Compound & Symmetry & System & Theory & Remark & Result & observed \\
\hline
orthorhombic ordered Hf$_{0.5}$Ti$_{0.5}$Si$_2$ & F222, No. 22 & - & r²SCAN & - & density of electronic states g(E) within roughly 0.4 eV on either side of the Fermi level 0.313 states/eV per atom & - \\
epsilon-GaSe & - & Ga-site Zn (ZnGa) (site 2 of 2), 1-in-16 doping, with +1% equibiaxial strain parallel to (0001) & PBE+D3(BJ) & doubtful & total magnetic moment per cell 0.083 μ_B; highest spin magnetic moment among all atomic sites 0.005 μ_B & - \\
Sn2GeSeTe2 & P3m1 & - & GGA-PBE & - & theoretical band gap 0.38 eV & - \\
BaCl$_2$ (barium chloride) & - & film, in (10$\bar{1}$0) orientation,, ≈14 Å thick, Cl → Br substitution at the outermost Cl sites & PBE+D3(BJ) & - & electron affinity 2.45 eV & - \\
orthorhombic ordered Sn$_{0.5}$Si$_{0.5}$O$_2$ & Cmmm, No. 65 & - & PBE+D3 & - & theoretical largest E$_g$ near the Fermi energy 1.444 eV; theoretical energy separation between the highest filled and lowest empty states 1.444 eV & - \\
Sc2AsP & P4/mmm & - & r²SCAN & - & highest phonon frequency at q = 0 for the cell used in the calculation 283.2 cm⁻¹; excess enthalpy over a mechanical mixture of Fm$\bar{3}$m ScAs and Fm$\bar{3}$m ScP 10.91 meV atom⁻¹ & - \\
monoclinic In$_3$GaGeTe$_5$ & C2, No. 5 & Te-site P (PTe) (site 5 of 5), 1-in-15 replacement & PET-MAD-S 1.6 (machine-learned potential) & - & ΔE$_{sub}$ 0.60 eV & - \\
(001) monoclinic ordered Ge$_{0.5}$Si$_{0.5}$O$_2$ surface & P2$_1$/c, No. 14 & thickness t = 9.4 Å & SCAN & - & electron affinity 4.40 eV & - \\
(111) fluorite-type NiSi$_2$ surface & - & thickness t = 18.7 Å & WC & - & work function Φ 4.56 eV & NiSi2 (Fm-3m): work function = 5.03 eV \\
3R-CaSi2 & R-3m & (10-11) surface, 16.1 Å film & r²SCAN & - & density of electronic states g(E) within roughly 0.2 eV on either side of the Fermi level 0.333 states/eV per atom & - \\
(11$\bar{2}$0) trigonal Sn$_3$Se$_2$Te surface & P$\bar{3}$m1, No. 164 & thickness t = 6.5 Å & r²SCAN & - & average distance from each atom to its closest neighbor 2.888 angstrom; extent of the slab's atomic coordinates along the surface normal 4.401 angstrom; shortest interatomic distance 2.794 angstrom & - \\
antiperovskite Ca$_3$GeN & - & - & r²SCAN & - & Poisson's ratio from the Hill-averaged bulk and shear moduli 0.224; isotropic aggregate V$_P$ 6.093 km s⁻¹; polycrystalline shear wave velocity 3.636 km s⁻¹; Debye characteristic temperature from elastic data 427.6 K & - \\
chalcopyrite AgGaSe$_2$ & - & Se-site Sb (SbSe), Sb doping level: 25% & HSE & - & theoretical largest E$_g$ near the Fermi energy 0.313 eV; highest spin magnetic moment among all atomic sites 0.274 μ_B & undoped AgGaSe2 (I-42d): band gap = 1.81 eV (298 K, direct) \\
triclinic ordered InP$_{0.4}$As$_{0.2}$Sb$_{0.4}$ & P1, No. 1 & neutral As self-interstitial (As$_{i}$), 30-atom host supercell & PBE+D3 & - & theoretical energy separation between the highest filled and lowest empty states 0.000 eV & - \\
trigonal Sc$_2$GaN$_3$ (scandium gallium nitride) & P$\bar{3}$m1, No. 164 & (10$\bar{1}$0)-oriented surface, thickness t = 8.2 Å & PW91 & - & electron affinity 3.23 eV & - \\
cubic SrHfO3 & Pm-3m & - & r²SCAN & - & cell length a 4.106 angstrom & a = 4.08 Å (E2_1 (perovskite type), listed as cubic, diffraction) \\